According to transition-state theory on HSE06-D3(BJ)//r²SCAN+rVV10, the reaction Ru(PhEt)(Et-chd) → Ru(PhEt)* + Et-chd (with further changes of bonds; Ru(PhEt)(Et-chd) = (1-ethyl-1,4-cyclohexadiene)(ethylbenzene)ruthenium) on amorphous SiO₂ surface with an OH density of 4.1 nm⁻² (in-plane cell area 1.45 nm², pressure of the gas 10 Pa) (remark: r2SCAN+rVV10 missed its lab check on sticking probabilities; a higher saddle may lie on the way; a lower path may exist; one patch of a glass that a learned potential made; other bonds change too; the adsorbed and transition states count from slightly different forms of the surface; the products lie above the transition state; the slab has a lower form) has an activation energy for reaction out of the adsorbed state from the Arrhenius equation at 250 °C of 1.57 eV and a decadic logarithm of the rate coefficient in s⁻¹ for reaction out of the adsorbed state at 250 °C of -2.4. According to transition-state theory on ωB97M-V//r²SCAN+rVV10, the reaction O-H* + Ru(EtCp)(dmpd) → O-Ru(EtCp)* + Hdmpd (Ru(EtCp)(dmpd) = (2,4-dimethylpentadienyl)(ethylcyclopentadienyl)ruthenium) on beta-Si₃N₄ (0001) with 6.0 OH and 6.0 NH groups per nm² (in-plane cell area 1.50 nm², pressure of the gas 10 Pa) (remark: r2SCAN+rVV10 missed its lab check on sticking probabilities; the slab has a lower form) has an activation energy for reaction out of the adsorbed state from the Arrhenius equation at 250 °C of 1.26 eV, a decadic logarithm of the rate coefficient in s⁻¹ for reaction out of the adsorbed state at 250 °C of 0.5, a lg(k_rev/s⁻¹), T = 250 °C of 8.3 and a log10 of the probability of reaction per gas-surface collision at 250 °C of -9.5.